{"formula": "Cu90Hf10 amorphous alloy", "xc": "DFT (r2SCAN)", "remark": "a learned potential made the glass; some cells are partly ordered", "harmonic phonon specific heat at 500 K [kJ/(kg K)]": 0.326, "harmonic phonon specific heat at 600 K [kJ/(kg K)]": 0.328}